Simulation summary

Formula  Symmetry  System  Functional  Remark  Result
BaSrMn2O5  No. 26  FM ordering  PBE  -  cell volume per atom 13.8 A^3/atom
ordered Ge0.25Si0.75O2  No. 5  uniaxial strain ε = -0.8% along [010]  MACE-MPA-0 (machine-learned potential)  -  cell volume per atom 15.6 A^3/atom
ordered Sn0.5Si0.5C  No. 186  under uniaxial strain of -1.5% in the [0001] direction, other dimensions fixed  PBE  -  lowest optical phonon frequency at Γ (imaginary shown as negative) 83.34 cm⁻¹; average high-frequency dielectric constant 8.329
Pb2HfRuO6  No. 225  -  PBE  -  cell volume per atom 13.4 A^3/atom
Hf6TaC7  No. 12  -  RPBE  doubtful: it includes the strain energy of another functional's geometry  heat of formation -0.95 eV/atom
PbSnSeTe  No. 160  -1.2% (0001) biaxial strain  PBEsol  without LO-TO splitting  top zone-centre optical mode 124 cm⁻¹
Ga2Al3P3As2  R3m  +2.25% uniaxial strain along [0001]  PBE  -  cell volume per atom 22.2 A^3/atom
MnCo  P-6m2  +3% uniaxial strain along [0001], other dimensions held  r2SCAN  -  density of states within about 0.2 eV of the Fermi energy 1.383 states/eV per atom; average band velocity magnitude at EF 3.116 10⁵ m/s; E_strain 15.40 meV per atom; longitudinal stress in uniaxial tension (+) or compression (−) 15.82 GPa